methylated amorphous SiO2 (a model of SiOCH), with 2.8 Si-CH3 and 1.4 OH per nm², reaction Mo(cht)(CO)3 → Mo(cht)(CO)2* + CO (Mo(cht)(CO)3 = tricarbonyl(cycloheptatriene)molybdenum), 1.45 nm² cell, gas at 10 Pa by transition-state theory on HSE06-D3(BJ)//r2SCAN+rVV10 (remark: r2SCAN+rVV10 missed its lab check on sticking probabilities; one patch of a glass that a learned potential made; the slab may have a lower form; with estimated vibrations) -> log10 of the site-normalised net rate (s⁻¹) at 150 °C, parallel reactions not considered -12.7, log10 of the site-normalised net rate (s⁻¹) at 250 °C, parallel reactions not considered -10.6, log10 of the site-normalised net rate (s⁻¹) at 350 °C, parallel reactions not considered -9.1, log10 of the site-normalised net rate (s⁻¹) at 450 °C, parallel reactions not considered -8.0
a-Ta2O5 with a surface OH coverage of 4.7 per nm², reaction O-H* + HfCl4 → O-HfCl3* + HCl at a full inhibitor layer of acetylacetone (enol) (bound by Hacac + OH* → C5H7O2* + H2O; 3.1 per nm²), A = 1.27 nm², P = 10 Pa by transition-state theory on optB88-vdW//r2SCAN+rVV10 (remark: not checked against measurements; one patch of a glass that a learned potential made; the slab has a lower form; with estimated vibrations) -> log10 of the site-normalised net rate (s⁻¹) at 150 °C, parallel reactions not considered 4.1, log10 of the site-normalised net rate (s⁻¹) at 250 °C, parallel reactions not considered 4.1, log10 of the site-normalised net rate (s⁻¹) at 350 °C, parallel reactions not considered 4.1
amorphous Si2N2O functionalized with NH2 at 1.7/nm², OH at 3.4/nm² and NH at 3.4/nm², reaction O-H* + Ru(EtCp)2 → O-Ru(EtCp)* + EtCpH (Ru(EtCp)2 = bis(ethylcyclopentadienyl)ruthenium), A = 1.18 nm², P = 10 Pa by transition-state theory on r2SCAN+rVV10 (remark: this method missed its lab check on sticking probabilities; its edge-sharing tetrahedra may be unusually reactive; one patch of a glass that a learned potential made; the slab has a lower form) -> log10 of the site-normalised net rate (s⁻¹) at 150 °C, parallel reactions not considered -20.4, log10 of the site-normalised net rate (s⁻¹) at 250 °C, parallel reactions not considered -15.6, log10 of the site-normalised net rate (s⁻¹) at 350 °C, parallel reactions not considered -12.4, log10 of the site-normalised net rate (s⁻¹) at 450 °C, parallel reactions not considered -10.2
hydroxylated monoclinic ZrO2(-111) facet bearing 4.5 bridging OH groups per square nanometer, reaction C4H9S* + H* → BuSH at a full inhibitor layer of butanethiol (bound by BuSH + OH* → C4H9S* + H2O; 3.0 per nm²), slab cell with a surface area of 1.33 nm² by transition-state theory on rev-vdW-DF2//r2SCAN+rVV10 (remark: r2SCAN+rVV10 missed its lab check on layers' densities and losses; the loss may only thin the layer) -> log10 of the site-normalised net rate (s⁻¹) at 150 °C, parallel reactions not considered -0.5, log10 of the site-normalised net rate (s⁻¹) at 250 °C, parallel reactions not considered 3.1, log10 of the site-normalised net rate (s⁻¹) at 350 °C, parallel reactions not considered 5.6, log10 of the site-normalised net rate (s⁻¹) at 450 °C, parallel reactions not considered 7.2
amorphous Si3N4 with 4.3 NH2 and 4.3 NH per nm², reaction [C11H19O2]* + Ru(tmm)(CO)3 → [C11H19O2]Ru(tmm)(CO)2* + CO (Ru(tmm)(CO)3 = tricarbonyl(trimethylenemethane)ruthenium) at a full inhibitor layer of 2,2,6,6-tetramethyl-3,5-heptanedione (enol) (bound by Hthd + NH2* → C11H19O2* + NH3; 1.7 per nm²), less one molecule per cell,, 1.16 nm² cell, gas at 10 Pa by transition-state theory on HSE06-D3(BJ)//r2SCAN+rVV10 (remark: not checked against measurements; an unconfirmed saddle; its edge-sharing tetrahedra may be unusually reactive; one patch of a glass that a learned potential made; the reference layer relaxed to a lower form; the slab has a lower form; with estimated vibrations) -> log10 of the site-normalised net rate (s⁻¹) at 150 °C, parallel reactions not considered -19.1, log10 of the site-normalised net rate (s⁻¹) at 250 °C, parallel reactions not considered -15.5, log10 of the site-normalised net rate (s⁻¹) at 350 °C, parallel reactions not considered -13.0
Cu2O(100) surface bearing 5.6 bridging OH groups per nm², representing the native oxide of copper, reaction WF6 → WF5* + F* (with one of the surface's OH pulled off it and onto the W in the product's settled form, so that the unit has no bond to the surface), A = 1.43 nm², P = 10 Pa by transition-state theory on HSE06-D3(BJ)//r2SCAN+rVV10 (remark: r2SCAN+rVV10 missed its lab check on sticking probabilities; a lower path may exist; a product has no bond to the surface, and might desorb; the product can fall back, so it assumes a further step that takes 1 s; with estimated vibrations) -> log10 of the site-normalised net rate (s⁻¹) at 150 °C, parallel reactions not considered -5.8, log10 of the site-normalised net rate (s⁻¹) at 250 °C, parallel reactions not considered -6.4, log10 of the site-normalised net rate (s⁻¹) at 350 °C, parallel reactions not considered -7.5, log10 of the site-normalised net rate (s⁻¹) at 450 °C, parallel reactions not considered -8.3
a-Al2O3 with a surface OH coverage of 7.2 per nm², reaction OH* + EtSH → SEt* + H2O (EtSH = ethanethiol), A = 1.11 nm², P = 10 Pa by transition-state theory on optB88-vdW//r2SCAN+rVV10 (remark: r2SCAN+rVV10 missed its lab check on sticking probabilities; an unconfirmed saddle; one patch of a glass that a learned potential made; other bonds change too; the slab has a lower form; with estimated vibrations) -> log10 of the site-normalised net rate (s⁻¹) at 150 °C, parallel reactions not considered -8.6, log10 of the site-normalised net rate (s⁻¹) at 250 °C, parallel reactions not considered -6.4, log10 of the site-normalised net rate (s⁻¹) at 350 °C, parallel reactions not considered -4.8, log10 of the site-normalised net rate (s⁻¹) at 450 °C, parallel reactions not considered -3.7
pristine Mo(110), reaction imidazole → N2C3H3* + H* (by N-H scission), A = 1.12 nm², P = 10 Pa by transition-state theory on r2SCAN+rVV10 (remark: this method missed its lab check on sticking probabilities; with estimated vibrations) -> log10 of the site-normalised net rate (s⁻¹) at 150 °C, parallel reactions not considered 3.5, log10 of the site-normalised net rate (s⁻¹) at 250 °C, parallel reactions not considered 4.4, log10 of the site-normalised net rate (s⁻¹) at 350 °C, parallel reactions not considered 4.4, log10 of the site-normalised net rate (s⁻¹) at 450 °C, parallel reactions not considered 4.4
a-HfO2 with a surface OH coverage of 6.7 per nm², reaction O-H* + MoO2Cl2 → O-MoO2Cl* + HCl at a full inhibitor layer of ethanol (bound by EtOH + OH* → C2H5O* + H2O; 5.9 per nm²), A = 1.19 nm², P = 10 Pa by transition-state theory on r2SCAN+rVV10 (remark: not checked against measurements; a surface atom is drawn up, over an unknown barrier; from a constrained structure, not a true saddle; one patch of a glass that a learned potential made; the separated products may be too high; the true top may be higher; with estimated vibrations) -> log10 of the site-normalised net rate (s⁻¹) at 250 °C, parallel reactions not considered -5.6, log10 of the site-normalised net rate (s⁻¹) at 400 °C, parallel reactions not considered -4.5, log10 of the site-normalised net rate (s⁻¹) at 550 °C, parallel reactions not considered -3.8
pristine Cu(111), reaction Ru(EtCp)2 → C14H17Ru* + H* (by C-H scission; Ru(EtCp)2 = bis(ethylcyclopentadienyl)ruthenium) at a full inhibitor layer of 2,2,6,6-tetramethyl-3,5-heptanedione (enol) (bound by Hthd → C11H19O2* + ½ H2; 1.3 per nm²), less one molecule per cell,, A = 1.48 nm², P = 10 Pa by transition-state theory on rev-vdW-DF2//r2SCAN+rVV10 (remark: not checked against measurements; an unconfirmed saddle; assumes that the H is carried off; no path to this product was searched; the inhibitors move aside, over an unknown barrier; with estimated vibrations) -> log10 of the site-normalised net rate (s⁻¹) at 150 °C, parallel reactions not considered -7.1, log10 of the site-normalised net rate (s⁻¹) at 250 °C, parallel reactions not considered -5.8, log10 of the site-normalised net rate (s⁻¹) at 350 °C, parallel reactions not considered -5.0
bare TiN(100) surface, reaction Ru(EtCp)(dmpd) → C14H19Ru* + H* (by C-H scission, on the surface's metal atoms; Ru(EtCp)(dmpd) = (2,4-dimethylpentadienyl)(ethylcyclopentadienyl)ruthenium), A = 1.16 nm², P = 10 Pa by transition-state theory on r2SCAN+rVV10 (remark: this method missed its lab check on sticking probabilities; assumes that the H is carried off; its electronic state is in doubt) -> log10 of the site-normalised net rate (s⁻¹) at 150 °C, parallel reactions not considered -5.9, log10 of the site-normalised net rate (s⁻¹) at 250 °C, parallel reactions not considered -5.0, log10 of the site-normalised net rate (s⁻¹) at 350 °C, parallel reactions not considered -4.4, log10 of the site-normalised net rate (s⁻¹) at 450 °C, parallel reactions not considered -3.9
pristine Ru(0001), reaction Ru(tmm)(CO)3 → C7H5O3Ru* + H* (by C-H scission; Ru(tmm)(CO)3 = tricarbonyl(trimethylenemethane)ruthenium) at a full inhibitor layer of acetic acid (bound by AcOH → C2H3O2* + ½ H2; 7.6 per nm²), A = 1.57 nm², P = 10 Pa by transition-state theory on r2SCAN+rVV10 (remark: not checked against measurements; from a constrained structure, not a true saddle; the final products' energy is unknown; the inhibitors move aside, over an unknown barrier; with estimated vibrations) -> log10 of the site-normalised net rate (s⁻¹) at 150 °C, parallel reactions not considered -61.1, log10 of the site-normalised net rate (s⁻¹) at 250 °C, parallel reactions not considered -49.6, log10 of the site-normalised net rate (s⁻¹) at 350 °C, parallel reactions not considered -41.8